DFT results

nickel tellurite in #62; HSE06; HSE06 maximum zone-center phonon frequency without the non-analytical term correction: 719 1/cm; integrated molar absorption coefficient of the strongest IR line at the HSE06 level: 659 km/mol per formula unit; ΣI_IR/V (all modes, HSE06): 63.62 km/mol per Å³; relative contribution of the most intense peak to the total infrared intensity at the HSE06 level: 18 %
Suzuki-type Na6MgCl8; HSE06; HSE06 maximum zone-center phonon frequency without the non-analytical term correction: 275 1/cm; integrated molar absorption coefficient of the strongest IR line at the HSE06 level: 1485 km/mol per formula unit; ΣI_IR/V (all modes, HSE06): 6.07 km/mol per Å³; relative contribution of the most intense peak to the total infrared intensity at the HSE06 level: 69 %; wavenumber of the most intense infrared band calculated with HSE06: 169 1/cm
NiAsO3 in #1; HSE06; HSE06 maximum zone-center phonon frequency without the non-analytical term correction: 880 1/cm; dS/dΩ of the strongest Raman line with ω > 50 cm⁻¹ (HSE06): 68.9 10⁻⁹ per cm and steradian; total Raman scattering efficiency above 50 cm⁻¹ (HSE06, LO modes excluded): 500.6 10⁻⁹ per cm and steradian; area of the dominant Raman line normalised to that of the whole spectrum, from the HSE06 hybrid functional: 14 %; frequency of the highest-intensity Raman-active mode at the HSE06 level: 863 1/cm
NiHfF6 in #148; HSE06 (remark: relaxed again into space group Fm-3m, with a volume 14% larger than its try's); HSE06 maximum zone-center phonon frequency without the non-analytical term correction: 676 1/cm; dS/dΩ of the strongest Raman line with ω > 50 cm⁻¹ (HSE06): 9.8 10⁻⁹ per cm and steradian; total Raman scattering efficiency above 50 cm⁻¹ (HSE06, LO modes excluded): 18.4 10⁻⁹ per cm and steradian; area of the dominant Raman line normalised to that of the whole spectrum, from the HSE06 hybrid functional: 53 %
Ag2NiMnO4 in P2/m; HSE06; HSE06 maximum zone-center phonon frequency without the non-analytical term correction: 666 1/cm; integrated molar absorption coefficient of the strongest IR line at the HSE06 level: 2215 km/mol per formula unit; ΣI_IR/V (all modes, HSE06): 56.35 km/mol per Å³; relative contribution of the most intense peak to the total infrared intensity at the HSE06 level: 42 %; wavenumber of the most intense infrared band calculated with HSE06: 419 1/cm
cubic Zn2Ti3O8; HSE06; HSE06 maximum zone-center phonon frequency without the non-analytical term correction: 756 1/cm; integrated molar absorption coefficient of the strongest IR line at the HSE06 level: 3870 km/mol per formula unit; ΣI_IR/V (all modes, HSE06): 105.08 km/mol per Å³; relative contribution of the most intense peak to the total infrared intensity at the HSE06 level: 25 %
InAsSe in Pnma; HSE06+D3 (remark: relaxed again to a volume 9% smaller than its try's); HSE06 maximum zone-center phonon frequency without the non-analytical term correction: 273 1/cm; dS/dΩ of the strongest Raman line with ω > 50 cm⁻¹ (HSE06): 14337.7 10⁻⁹ per cm and steradian; area of the dominant Raman line normalised to that of the whole spectrum, from the HSE06 hybrid functional: 30 %; total Raman scattering efficiency above 50 cm⁻¹ (HSE06, LO modes excluded): 47591.5 10⁻⁹ per cm and steradian
Mn3WO6 in #148; HSE06; HSE06 maximum zone-center phonon frequency without the non-analytical term correction: 831 1/cm; integrated molar absorption coefficient of the strongest IR line at the HSE06 level: 2137 km/mol per formula unit; ΣI_IR/V (all modes, HSE06): 92.58 km/mol per Å³; relative contribution of the most intense peak to the total infrared intensity at the HSE06 level: 19 %
Li3Zn3Ti6O16 in #4; HSE06; HSE06 maximum zone-center phonon frequency without the non-analytical term correction: 745 1/cm; integrated molar absorption coefficient of the strongest IR line at the HSE06 level: 2449 km/mol per formula unit; ΣI_IR/V (all modes, HSE06): 100.65 km/mol per Å³; relative contribution of the most intense peak to the total infrared intensity at the HSE06 level: 8 %; wavenumber of the most intense infrared band calculated with HSE06: 316 1/cm
Hg3Br2 in #43; HSE06+D3; HSE06 maximum zone-center phonon frequency without the non-analytical term correction: 205 1/cm; dS/dΩ of the strongest Raman line with ω > 50 cm⁻¹ (HSE06): 7533.1 10⁻⁹ per cm and steradian; area of the dominant Raman line normalised to that of the whole spectrum, from the HSE06 hybrid functional: 58 %; total Raman scattering efficiency above 50 cm⁻¹ (HSE06, LO modes excluded): 13088.3 10⁻⁹ per cm and steradian; frequency of the highest-intensity Raman-active mode at the HSE06 level: 97 1/cm
AuScS2 in R-3m; HSE06; HSE06 maximum zone-center phonon frequency without the non-analytical term correction: 414 1/cm; dS/dΩ of the strongest Raman line with ω > 50 cm⁻¹ (HSE06): 1096.7 10⁻⁹ per cm and steradian; total Raman scattering efficiency above 50 cm⁻¹ (HSE06, LO modes excluded): 1108.5 10⁻⁹ per cm and steradian; area of the dominant Raman line normalised to that of the whole spectrum, from the HSE06 hybrid functional: 99 %; frequency of the highest-intensity Raman-active mode at the HSE06 level: 205 1/cm
LiNbO3-type lithium tantalate; HSE06; HSE06 maximum zone-center phonon frequency without the non-analytical term correction: 933 1/cm; integrated molar absorption coefficient of the strongest IR line at the HSE06 level: 1780 km/mol per formula unit; ΣI_IR/V (all modes, HSE06): 134.68 km/mol per Å³; relative contribution of the most intense peak to the total infrared intensity at the HSE06 level: 25 %; wavenumber of the most intense infrared band calculated with HSE06: 588 1/cm